| compound | space group | case | functional | energy relative to the unstrained cell [meV/atom] | mean in-plane stress, positive in tension [GPa] |
|---|---|---|---|---|---|
| SrAl₂C₂ | P-3m1, No. 164 | (0001)-plane biaxial strain: -0.5% | r2SCAN | 0.718 | -1.556 |